Simulation summary

[MACE-MPA-0 (machine-learned potential)] CoRuLaAs₂ (space group I-4m2): softest optical mode frequency at q = 0 (negative if unstable) = 79.31 1/cm
[LDA] BaLuCu2Ge2 (space group P-3m1): atomic volume = 20.3 Å3/atom